DFT results

B33 HfNi (010) [No. 63], film thickness 4.9 Å / PET-OMAD-S (machine-learned potential) / surface energy 1.56 J m⁻²
w-BN [P63mc], (11-20) surface, 5.1 Å film / HSE06 / theoretical band gap 5.38 eV [measured: bulk BN (hexagonal, P63/mmc): band gap 6.4 eV (approximate)]
monoclinic SrHfZn₂Cd₂Sb₄ [No. 10] / PBE / mean density of states in a window of roughly ±0.4 eV centred on EF 0.372 states/eV per atom
rhombohedral Tl₃AsSe₃ (thallium arsenic selenide) [No. 160], (112̄0) surface, film thickness 4.9 Å / revPBE (remark: doubtful: it includes the strain energy of another functional's geometry) / surface energy 0.02 J m⁻²